Calculated properties

Cu5La5O13 [P4/m] by r²SCAN -> bulk modulus 161 GPa